Calculated properties

r²SCAN-D4/SMD//B3LYP-D4 with no outer waters and a literature proton hydration energy gives the reaction [La(C₂H₅O₇P₂)(H₂O)₅](aq) ⇌ [La(C₂H₄O₇P₂)(H₂O)₅]⁻(aq) + H⁺(aq) (ligand, in any protonation state: 1-hydroxyethane-1,1-diphosphonate) (remark: the same calculation in ωB97M-V/SMD missed its lab check; the method's mean absolute error on like measurements is 4.0 log units) a pKa (25 °C) of 10.4. HSE06 on r²SCAN geometries predicts that an O atom (bonded to 4 Zn; 3.48 Å from the defect) at interstitial H (charge -1; as H on metal; nearest metals Zn at 1.6 Å, Zn at 1.8 Å, Ga at 2.5 Å, Zn at 3.1 Å and Zn at 3.3 Å) in amorphous In-Ga-Zn oxide (In:Ga:Zn = 1:3:6) (remark: such values missed their lab check; a learned potential made the glass; usually not the lowest form at this charge) has a ¹⁷O quadrupolar coupling constant C_Q of 1.06 MHz. PBEsol gives Co substituting for Si at the coincidence interface of tetragonal MoSi2(110) with β-Si3N4(0001) (one solute atom per 0.53 nm², matched at 3:1 surface cells, rotated by 29.9°, Si3N4 strained by 3.1% and 2.8%) (remark: the same calculation in r2SCAN missed its lab check; an idealized interface, with no sites tried inside the Si3N4; the fracture surfaces are metastable; includes a transfer of charge that parted faces wouldn't have) a Rice-Wang change in cleavage work per impurity atom (negative when embrittling), impurity left on the Si₃N₄ side of the cleaved interface of 1.57 eV. r2SCAN gives Al/Mo co-substituted Hf₀.₅Zr₀.₅O₂ (monoclinic, P21/c) with cation fractions of 12.5% and 6.25%, respectively (stress-free, one quasi-random Hf13Zr13Al4Mo2O64 cell) a one third of the trace of the static dielectric tensor at fixed strain of 22.3, a lowest principal static κ at fixed strain of 15.8, an intermediate principal component of the static permittivity tensor (clamped) of 21.5 and an ε_max^S (static, largest principal value) of 29.7. binary-encounter-Bethe (BEB) theory on G0W0 levels//ωB97X-D3(BJ) predicts that gaseous Nb(O)H2 (name: dihydridooxoniobium) (remark: not checked against measurements) has a Maxwellian EII rate coefficient at kT_e = 2 eV of 3.2e-16 m³/s, a Maxwellian EII rate coefficient at kT_e = 3 eV of 2.3e-15 m³/s, a Maxwellian EII rate coefficient at kT_e = 5 eV of 1.3e-14 m³/s and a Maxwellian EII rate coefficient at kT_e = 10 eV of 6.2e-14 m³/s. rev-vdW-DF2 predicts that the reaction RuH(PF3)2* → Ru(PF3)2* + H* on Al/Ru-terminated RuAl(110) (remark: this method puts whole depositions too far uphill; a pose with a barely broken bond is lower) has a reaction energy E_rxn, non-interacting separate adsorbates of -0.31 eV. DD-RSH-CAM gives Cu_Mo in 2H-molybdenum ditelluride (remark: this charge state isn't settled) a shortest Cu–Te bond length, q = +1 of 2.65 Å, an off-center displacement of Cu (charge state +1) of 0.04 Å, a shortest Cu–Te bond length, q = 0 of 2.63 Å, an off-center displacement of Cu (charge state 0) of 0.03 Å, a shortest Cu–Te bond length, q = -1 of 2.62 Å and an off-center displacement of Cu (charge state -1) of 0.09 Å. optB88-vdW//rev-vdW-DF2 gives the iridium (100) surface with adsorbed CN (1.19 nm² cell) a mean formation energy per adsorbate at 10.1 per nm², referenced to CH₄(g), NH₃(g) and H₂(g) of 2.41 eV, a mean formation energy per adsorbate at 11.8 per nm², referenced to CH₄(g), NH₃(g) and H₂(g) of 2.70 eV and a mean formation energy per adsorbate at 13.4 per nm², referenced to CH₄(g), NH₃(g) and H₂(g) of 2.89 eV. binary-encounter-Bethe (BEB) theory on G0W0 levels//ωB97X-D3(BJ) predicts that gaseous Hf(NMe2)3(NSi2H6) (name: tris(dimethylamido)(disilylamido)hafnium) (remark: not checked against measurements) has a Maxwellian EII rate coefficient at kT_e = 2 eV of 1.5e-15 m³/s, a Maxwellian EII rate coefficient at kT_e = 3 eV of 1.1e-14 m³/s, a Maxwellian EII rate coefficient at kT_e = 5 eV of 6.3e-14 m³/s and a Maxwellian EII rate coefficient at kT_e = 10 eV of 3.1e-13 m³/s. DD-PBE0 on HSE06 geometries gives the N_O-F_O complex in argutite (germanium dioxide) (charge +1, spin 1/2, about C2v symmetry, nucleus: Ge with 5 O at 1.86 to 1.88 Å and 1 N at 1.97 Å, 1.97 Å from the atom with the most spin) a ⁷³Ge quadrupolar coupling constant of -12.0 MHz and a N↑ − N↓ in the atom's Voronoi cell of -0.007 electrons. transition-state theory on HSE06-D3(BJ)//r²SCAN+rVV10 with a ωB97M-V cluster correction gives the reaction N-H* + Ge(OMe)4 → N-Ge(OMe)3* + MeOH (first ligand exchange) on β-Si₃N₄(0001) terminated with 6.0 NH₂ and 6.0 NH groups per nm² (1.50 nm² cell) (remark: r2SCAN+rVV10 missed its lab check on barriers) a log10 of the first-order rate constant in s⁻¹ for barrier crossing from the adsorbed state at 100 °C of 4.8, a log10 of the first-order rate constant in s⁻¹ for barrier crossing from the adsorbed state at 200 °C of 6.6, a log10 of the first-order rate constant in s⁻¹ for barrier crossing from the adsorbed state at 300 °C of 7.7 and a log10 of the first-order rate constant in s⁻¹ for barrier crossing from the adsorbed state at 400 °C of 8.6. RPBE//rev-vdW-DF2 predicts that AlH₂(CH₃)/NiAl(100) (Al-terminated) (remark: the same calculation in rev-vdW-DF2 missed its lab check on binding energies) has an adsorption Gibbs free energy ΔG_ads(T, p) at T = 200 °C and p = 10 Pa, harmonic approximation of -1.00 eV, an adsorption Gibbs free energy ΔG_ads(T, p) at T = 300 °C and p = 10 Pa, harmonic approximation of -0.74 eV and an adsorption Gibbs free energy ΔG_ads(T, p) at T = 400 °C and p = 10 Pa, harmonic approximation of -0.49 eV. r²SCAN+rVV10 in VASP predicts that Ti(NMe2)4 adsorbed on bare Si0.5Ge0.5(100), with buckled dimers (p(2×2)) (coverage 0.82 per nm², intact) (remark: this method missed its lab check; partly dissociated, with a bond stretched by over 18%; one random arrangement of the alloy) has an adsorption energy, defined as E(adsorbate/surface) − E(surface) − E(free adsorbate) of -3.42 eV. RPBE on rescaled r²SCAN geometries predicts that Cl bound to a monovacancy in cubic niobium (space group Im3̄m) (Cl next to 5 Nb, including the vacancy's formation, Cl taken from Cl2 gas) (remark: not checked against measurements) has an energy of solution ΔE_sol (ZPE not included) of 1.42 eV and an E_sol incl. r2SCAN ZPE of 1.43 eV. r²SCAN on r²SCAN+rVV10 geometries gives a surface Ge atom (bonded to 3 Ge, and to O of the adsorbate; 1.6 Å below the adsorbate-free surface's top heavy atom) beside reacted hexafluoroacetylacetone (enol) (turned into C5H3F6O3 (with OH from the slab, on Ge)) on Ge(100)-(2×1), with one OH and one H on each dimer, and every OH on the same side of the row (coverage 0.78 per nm²) (remark: other products may be lower) a ground-state q_Bader(Ge) of 0.60 e and a Bader charge on Ge in the core-hole state, including the charge of the hole of 0.38 e. r²SCAN+rVV10 predicts that polar orthorhombic (Pca21) Hf0.5Zr0.5O2 with Tb on 18.8% of the cation sites and compensating vacancies on 4.69% of the O sites (stress-free, one quasi-random Hf13Zr13Tb6O61 cell, single domain, axis 1 the long one and 3 along the polarization as counted from fluorite) (remark: not checked against measurements; the polar phase is strongly distorted; a more distorted form of the stress-free polar phase is lower) has a piezo coefficient d33 of -0.9 pm/V, a piezo coefficient d31 of 4.7 pm/V, a piezo coefficient d32 of -2.2 pm/V, a piezo coefficient d15 of 2.4 pm/V, a piezo coefficient d24 of 11.5 pm/V and an effective thin-film piezoelectric constant d33,f, clamped in plane, along c of -0.52 pm/V. ωB97M-V/C-PCM//B3LYP-D4 gives the aqueous cleavage of the Si-N bond of Si(NH2)F2-N(SiH3)2 (a cluster model of silicon nitride) by water (helped by NH3) (3 further explicit waters, etchant at 1 mol/L, associative path) (remark: this method missed its lab check) a Gibbs free energy of TS4 (Si–O bond formation) relative to the separated reactants at 25 °C of 6.1 kJ/mol, a G_rel of the 4th intermediate (adduct, 25 °C, separated reactants as reference) of -17.7 kJ/mol, a free energy of intermediate 5 (adduct) at 25 °C with respect to the separated reactants of -27.6 kJ/mol, a relative Gibbs energy of transition state 6 (separated reactants = 0), H transfer, 25 °C of -1.7 kJ/mol, a Gibbs free energy of intermediate 6 (adduct) relative to the separated reactants at 25 °C of -14.2 kJ/mol and a free energy of the seventh TS referenced to infinitely separated reactants (Si–N breaks) at 25 °C of -5.3 kJ/mol. r²SCAN+rVV10 gives the removal of one surface atom as GaBr3(g) on GaAs(110) surface carrying 3.0 adsorbed bromine atoms per nm², with no adsorbates beforehand (1.35 nm² cell) (remark: not checked against measurements; a rebuilt layer, which a real surface needn't reach; an upper bound) an E_rem, lowest value among the sites found, any ligands sourced from the surface of 4.50 eV. r2SCAN predicts that a C dangling bond (backed by three Si) with added H near the interface of Al2O3 on 4H-SiC(0001) (1.0 Å into the 4H-SiC from interface 2, the C face, (000-1), of 4H-SiC against Al2O3) (remark: one site in one model; shallow levels aren't counted; a lower structure may be missing; a lower state of another sort isn't counted) has a thermodynamically stable charge state over the entire 4H-SiC band gap of 0.00 e. LAK on r²SCAN geometries gives an In atom (bonded to 5 O; 3.88 Å from the defect) at an O vacancy holding two H (charge +2; as one H on metal and a hydroxyl; the missing O was bonded to 1 In and 2 Ga; nearest metals Ga at 2.0 Å, Ga at 2.1 Å, In at 2.4 Å, In at 3.0 Å and Ga at 3.7 Å) in In-Ga-O in the amorphous phase (In:Ga at. ratio 2:1) (remark: such values missed their lab check, which had only other elements; a learned potential made the glass) a ¹¹⁵In NMR quadrupolar coupling parameter C_Q of 129 MHz. LAK on r²SCAN geometries gives an In atom (with a share of the trapped electrons; neighbours O at 2.14, 2.16, 2.33 and 2.48 Å; nearest metal In at 2.90 Å; 4.56 Å from the defect) at interstitial H (charge -1; as a hydroxyl; nearest metals Ga at 2.4 Å, In at 2.4 Å, In at 2.5 Å, In at 2.7 Å and In at 3.5 Å) in amorphous In-Ga oxide (In:Ga = 3:1) (remark: such values missed their lab check, which had only other elements; a learned potential made the glass; metals trap two of the electrons, and in HSE06 such forms are almost never as stable as charge +1; includes a lasting rearrangement of the glass) a ¹¹⁵In NMR quadrupolar coupling parameter C_Q of -430 MHz and an asymmetry parameter η of the electric field gradient tensor of 0.22. r²SCAN with HSE06 band edges predicts that Se_O in alpha-gallium oxide (space group R3̄c) has a zero-phonon line for electron capture in charge state +1 of 2.78 eV, a relaxation energy for electron capture in charge state +1 of 0.99 eV, a ⟨ħω⟩ (e⁻ capture, initial q = +1) of 57 meV, a HR factor S, lower limit (e⁻ capture, charge state +1) of 17.3, a classical electron capture barrier ΔEb (initial charge +1) of 0.80 eV and an emission bandwidth at room temperature for electron capture by a center of charge +1 of 0.63 eV. rev-vdW-DF2 gives SiH₂Cl₂ adsorbed on the Si-terminated Mo₃Si(110) surface pre-covered by 5.9 I nm⁻² (1.35 nm² cell) (remark: an adsorbed state may be short-lived) a net atoms-in-molecules (AIM) charge of the adsorbate of -0.02 e, a change in surface work function after adsorption of -0.17 eV and a highest harmonic vibrational frequency of the adsorbate of 2215 cm⁻¹. HSE06-D3(BJ)//r²SCAN+rVV10 gives the etch step (*O)3SiF + HF(g) → (*O)2SiF2 + *OH (HF breaking the Si-O back bond, with a neighbouring group of the surface as the proton's relay) on α-cristobalite SiO₂(101) surface with 4.9 NH₂ groups per nm² (1.63 nm² cell) (remark: not checked against measurements; the surface is metastable, as it has a lower form) a reactant adsorption energy (negative if bound) of -0.63 eV, a ΔE_rxn from isolated reactants to product of -0.25 eV and a reaction energy at the most favourable site found (product relative to separated reactants) of -0.37 eV.